Computed values

[GFN1-xTB (tight binding)] SiGe (Cm), +1.6% biaxial strain in the (010) plane: strain energy per atom = 5.447 meV/atom, mean in-plane stress σ∥ (positive = tensile) = 2.313 GPa
[MACE-MPA-0+D3(BJ) (machine-learned potential)] Mg2CdZn3O6 (Cm), -2.25% uniaxial strain along [001], other dimensions held: strain energy per atom = 3.364 meV/atom, uniaxial stress σ (positive in tension) = -3.820 GPa
[SevenNet-0 (machine-learned potential)] monoclinic Al4SnO8 (No. 12), biaxial ε∥ = +0.75%, (001) plane: strain energy per atom = 1.228 meV/atom, mean in-plane stress σ∥ (positive = tensile) = 2.395 GPa
[vdW-DF-cx+U] orthorhombic ordered Mg0.5Zn0.5O (No. 65), +1.6% biaxial strain parallel to (001), zero out-of-plane strain: strain energy per atom = 3.973 meV/atom, mean in-plane stress σ∥ (positive = tensile) = 3.570 GPa
[PET-MAD-S 1.6 (machine-learned potential)] LiAg3Cl4 (C2/m), +3% biaxial strain in the (001) plane: strain energy per atom = 5.553 meV/atom, mean in-plane stress σ∥ (positive = tensile) = 1.393 GPa
[r2SCAN+D3(BJ)] trigonal ordered AlTe0.25Se0.25S0.5 (No. 156), biaxial ε∥ = +0.5%, (0001) plane: strain energy per atom = 0.448 meV/atom, mean in-plane stress σ∥ (positive = tensile) = 0.602 GPa
[PET-OMat-S (machine-learned potential)] monoclinic AgAsO2 (No. 5), uniaxial strain ε = +1.5% along [001]: strain energy per atom = 0.514 meV/atom, uniaxial stress σ (positive in tension) = 0.637 GPa
[MACE-MPA-0 (machine-learned potential)] trigonal Ti2Si3C5 (No. 156), uniaxial strain ε = +1.6% along [1-100]: strain energy per atom = 2.489 meV/atom, uniaxial stress σ (positive in tension) = 4.309 GPa
[GFN1-xTB (tight binding)] beta-Si3N4, biaxial ε∥ = +0.5%, (0001) plane: strain energy per atom = 0.725 meV/atom, mean in-plane stress σ∥ (positive = tensile) = 2.040 GPa
[MACE-MPA-0 (machine-learned potential)] rhombohedral BaTiO3, +3% biaxial strain parallel to (0001), zero out-of-plane strain: strain energy per atom = 19.61 meV/atom, mean in-plane stress σ∥ (positive = tensile) = 7.063 GPa
[PBEsol] wurtzite ZnO (P63mc), +1.5% biaxial strain in the (0001) plane: strain energy per atom = 2.844 meV/atom, mean in-plane stress σ∥ (positive = tensile) = 3.138 GPa
[HSE06] trigonal ordered In0.5Ga0.5S0.25Se0.75 (No. 156), uniaxial strain ε = -2% along [11-20] (remark: doubtful: it includes the strain energy of another functional's geometry): strain energy per atom = 4.531 meV/atom